MgTaNbO6 (magnesium tantalum niobium oxide) in P42nm, #102 by DFT-LDA (remark: doubtful: it includes the strain energy of another functional's geometry) -> energy of formation -3.16 eV per atom
AuInSn3 in Cc by PET-OMat-S (machine-learned potential) -> bulk modulus 50 GPa
Cu2InGaSe4 (copper indium gallium selenide) in I-42m, #121 by DFT (PBE) -> lattice constant a 5.787 Å, lattice constant c 11.50 Å, density 5.412 g/cm³, mean distance to the nearest neighbour 2.471 Å, shortest distance from In to its first shell of neighbours 2.652 Å, longest distance from In to its first shell of neighbours 2.652 Å
CuAu-ordered Ga0.5Al0.5N, under +1.5% shear between [110] and [001] by SevenNet-0 (machine-learned potential) -> energy relative to the unstrained cell 1.112 meV/atom, shear stress 2.126 GPa
ordered Nb0.5Ta0.5C in P4/mmm, #123 by optB86b-vdW -> volume 11.2 Å³ per atom
Ta2Si (tantalum silicide) in I4/mcm, #140, -1% isotropic strain within the (100) plane by DFT-LDA -> lowest optical phonon at the zone centre (negative if imaginary) 110.3 cm⁻¹
Nb7Ni6 in R-3m, +3% biaxial strain in the (0001) plane, other dimensions held by DFT (PBE) -> density of states within about 0.4 eV of the Fermi level 1.161 states/eV per atom, energy relative to the unstrained cell 34.31 meV/atom, mean in-plane stress, positive in tension 11.92 GPa
TaCrAlC (tantalum chromium aluminum carbide) in P-3m1, #164, 20 GPa by DFT (r2SCAN) -> lattice constant a 2.900 Å, lattice constant c 12.83 Å, density 9.664 g/cm³, mean distance to the nearest neighbour 2.163 Å, shortest distance from Ta to its first shell of neighbours 2.119 Å, longest distance from Ta to its first shell of neighbours 2.119 Å